Computed values

[PBEsol] CuIrGeS4 [Imma] (remark: doubtful): ε(0) = 16